- gaseous tetraisopropoxozirconium (Zr(OiPr)4), C atom (bonded to 3 H and C; one of 8 alike), isolated molecule: RPBE ΔSCF on r2SCAN+rVV10 geometries (remark: its lab check passed, but lacked some of these elements) core-level C 1s binding energy (from the vacuum level, calibrated to one measured line) 290.11 eV, core-level C 1s binding-energy shift (relative to C bonded to 4 H in gaseous CH4) -0.73 eV
- reaction Ru(EtCp)(dmpd)(g) + 19 O2(g) → Ru(s) + 14 CO2(g) + 10 H2O(g), dmpd: 2,4-dimethylpentadienyl: CCSD(T) with measured sublimation enthalpies reaction enthalpy at 298 K -84.07 eV
- S solute atom at a CSL interface of Cu(111) and Ti(0001), replacing copper 1.1 Å away from the interface, one solute atom every 0.66 nm², titanium strained -0.6% and -0.6% to fit a 4:3 ratio of surface cells at 30° rotation: DFT-r2SCAN (remark: not checked against measurements; an idealized interface, with no sites tried inside the Ti) segregation energy from a substitutional site in bulk Cu (negative if bound) -0.99 eV
- dissociation of adsorbed (CH3)3CN into adsorbed CH3C(CH2)(CH3)N and H on Cl-precovered Mo(110) (7.1 Cl atoms per nm²), supercell area of 1.12 nm²: rev-vdW-DF2 (remark: not checked against measurements; the layer rearranges into a higher form than its reference, and a lower one may exist) reaction energy (each species adsorbed separately) 0.53 eV
- wurtzite GaN in which Be replaces 18.8% of the cations and 6.25% of the N sites are left vacant for charge compensation, fully relaxed, single Ga39Be9N45 SQS: DFT-PBEsol (remark: not checked against measurements) longitudinal sound speed along c at open circuit 7.88 km/s
- RuAl (Pm-3m), free-standing 1.05 nm thick (110) film, 5 atomic layers, with 7.9 O atoms/nm² adsorbed in an ordered layer on the top face: RPBE on rescaled r2SCAN geometries (remark: functionals differ widely on its moments) density of states at the Fermi level (per atom of the conductor) 1.11 states/(eV atom)
- fluorinated (-111) surface of monoclinic HfO2 with 18.3 F atoms per nm², reaction Hf* + 4 F* + CH3COOH(g) → Hf vacancy + HfF3(CH3COO)(g) + HF(g) at a top Hf atom (originally bonded to already come out onto the surface, 6.3 Å from its site, and has 6 F), with surface reconstruction, 1.31 nm² surface cell: ωB97M-V//r2SCAN+rVV10 (remark: r2SCAN+rVV10 missed its lab check on which materials etch; the surface has many rebuilt forms, and lower ones may exist; the surface is metastable, as it has a lower form) overall reaction energy per atom removed 2.98 eV
- clean (100) surface of NiO, reaction Ni(acac)* + Hacac(g) → Ni(acac)2* + H* (on O) at a top Ni atom (originally bonded to 5 O), 1.38 nm² supercell: RPBE//r2SCAN+rVV10 (remark: not checked against measurements; crowded by its periodic images) reaction energy of the ligand's uptake 0.52 eV
- H-terminated Ge(001)-(2×1), reaction SiHSiH3(g) + H* → SiH2(SiH3)* (insertion in a surface bond) at a surface Ge atom, 2.56 nm² supercell: r2SCAN+rVV10 (remark: not checked against measurements; no saddle was found) activation barrier (from the start of the path) 0.00 eV
- Si, Li substitutional (Li(Si)), defect charge -1, spin magnetic moment 2 μB: DFT-r2SCAN (remark: rough, as its electronic state depends on the k-points) displacement of Li from the lattice site 0.03 Å
- clean W(110), reaction Mo(NMe2)4 → Mo(NMe2)3* + NMe2* (Mo(NMe2)4 = tetrakis(dimethylamido)molybdenum) at a full inhibitor layer of butanethiol (bound by BuSH → C4H9* + S* + ½ H2; 2.7 per nm²), surface cell area 1.48 nm²: r2SCAN+rVV10 (remark: an unconfirmed saddle; the inhibitors move aside, over an unknown barrier) Bader charge of the reacting Mo atom at the transition state 1.79 e, Bader charge of the reacting N atom at the transition state -1.17 e
- amorphous form of InGaZnO4, Ga atom (bonded to 4 O; 3.48 Å from the defect) at an O vacancy holding one H (charge +1; as H on metal; the missing O was bonded to 1 In and 3 Ga; nearest metals Ga at 2.0 Å, Ga at 2.3 Å, Ga at 2.4 Å, In at 2.5 Å and Ga at 3.7 Å): HSE06 on r2SCAN geometries (remark: such values missed their lab check; a learned potential made the glass) quadrupole coupling C_Q of ⁷¹Ga 18.2 MHz
- corundum (Al2O3), C-H pair (C(Al)–H(i)), charge +1, spin 1/2, about C1 symmetry, nucleus: H with 1 O at 0.98 Å, part of the defect, 2.16 Å from the atom with the most spin: PBEsol on HSE06 geometries (remark: this charge is never the stable one) isotropic ¹H hyperfine coupling a 0.56 MHz, axial ¹H hyperfine coupling b (A∥ = a + 2b) 3.83 MHz, net spin on the atom (in its Voronoi cell) 0.009 electrons
- electron-impact cracking of FeOCl gas to FeCl⁺ + O + 2e⁻: PBE0-D3(BJ)//ωB97X-D3(BJ) (remark: not checked against measurements; a ground state's spin is unsure) thermochemical threshold energy at 0 K 12.41 eV
- HfO2/SiO2 on Si0.75Ge0.25(001) strained to Si, O atom (bonded to 2 Si at 1.59 to 1.67 Å with an angle of 138°; 3.4 Å from the defect's centre; 0.8 Å into the amorphous SiO2 from the Si0.75Ge0.25/SiO2 interface at the channel's lower face) at a Si dangling bond (backed by two Ge and one Si) (charge -1; 0.3 Å into the Si0.75Ge0.25 from the Si0.75Ge0.25/SiO2 interface at the channel's lower face) in a stack: HSE06 ΔSCF (remark: atoms' shifts narrowly missed their lab check; one small model of the interface; the alloy is an ordered stand-in) core-level O 1s binding-energy shift (relative to the same atom without the defect) -0.51 eV
- gas-phase reaction LuEt3 → LuEt2 + Et: PBE0-D3(BJ) (remark: not checked against measurements) bond dissociation enthalpy at 298 K 253.8 kJ/mol, reaction entropy at 298 K and 1 bar 209 J/(mol K)
- Al-doped polar orthorhombic ZrO2 (Pca2₁) with Al on 6.25% of cation sites and charge-compensating vacancies on 1.56% of O sites, biaxially strained (-1%) (111) film, one Zr30Al2O63 special quasi-random supercell, monodomain state, direction 1 the long axis and direction 3 the polar axis, with P measured from fluorite: DFT (LDA) (remark: not checked against measurements; functionals disagree widely) piezoelectric constant e33 -4.06 C/m²
- dissociative electron capture by gaseous Fe(CO)4(NH3) to form the Fe(CO)4⁻ anion and neutral NH3: ωB97M-V//ωB97X-D3(BJ) (remark: not checked against measurements; the double hybrid and the other functionals disagree) thermochemical threshold energy at 0 K -1.05 eV
- formation of the SCl2⁺/O⁻ ion pair in electron collisions with free SOCl2 molecules: PBE0-D3(BJ)//ωB97X-D3(BJ) (remark: not checked against measurements) thermochemical threshold energy at 0 K 12.32 eV
- amorphous Si3N4 film surface with NH2 and NH site densities of 4.3 and 4.3 nm⁻², respectively, reaction [C5H9O2]* + HfCp(NMe2)3 → NMe2* + [C5H9O2]Hf(C5H5)(NMe2)2 (HfCp(NMe2)3 = (cyclopentadienyl)tris(dimethylamido)hafnium) at a full inhibitor layer of pivalic acid (bound by tBuCOOH + NH2* → C5H9O2* + NH3; 3.4 per nm²), surface cell area 1.16 nm²: HSE06-D3(BJ)//r2SCAN+rVV10 (remark: not checked against measurements; from a constrained structure, not a true saddle; its edge-sharing tetrahedra may be unusually reactive; one patch of a glass that a learned potential made; other bonds change too; the slab has a lower form) transition-state energy (relative to the separated reactants) 6.24 eV, activation barrier (from the adsorbed state) 6.99 eV
- clean Si(001)-(2×1) with one top-layer As neighbour that is not bonded to the reaction site, at the nearest like site, reaction SiH3CH3(g) → SiH2CH3* + H* (dissociative adsorption) at the two atoms of one dimer (bare Si and bare Si), 2.36 nm² supercell: r2SCAN+rVV10 (remark: not checked against measurements) adsorption energy before reaction (negative if bound) -0.54 eV, reaction energy (from the separated reactants to the product) -2.38 eV
- gas-phase dissociative ionization e⁻ + TaCl4(OPh) → TaCl4 + OPh⁺ + 2 e⁻: r2SCAN-D4//ωB97X-D3(BJ) (remark: not checked against measurements) thermochemical threshold energy at 0 K 12.04 eV
- 2×1 reconstruction of the Si0.5Ge0.5 (100) surface terminated with one hydrogen per dimerized atom, reaction Ge-H* + Hf(NMe2)4 → Ge-Hf(NMe2)3* + HNMe2 (Hf(NMe2)4 = tetrakis(dimethylamido)hafnium), surface cell area 1.22 nm²: r2SCAN+rVV10 (remark: this method missed its lab check on barriers; one random arrangement of the alloy) activation barrier (from the adsorbed state) 0.30 eV, transition-state energy (relative to the separated reactants) -0.39 eV
- gaseous triethylphosphine (PEt3), P atom (bonded to 3 C), one molecule in free space: r2SCAN ΔSCF on r2SCAN+rVV10 geometries core-level P 2p3/2 binding energy (from the vacuum level, calibrated to one measured line) 135.33 eV, core-level P 2p3/2 binding-energy shift (relative to P bonded to 3 H in gaseous PH3) -1.71 eV, initial-state part of the P 2p3/2 shift (relative to P bonded to 3 H in gaseous PH3) -0.68 eV, final-state (screening) part of the P 2p3/2 shift (relative to P bonded to 3 H in gaseous PH3) -1.03 eV